Q: What does PET-MAD-S 1.6 (machine-learned potential) give for orthorhombic NbZr2C3 in Immm?
A: The energy of mixing from ZrC and NbC in the Fm-3m structure is -13.85 meV/atom.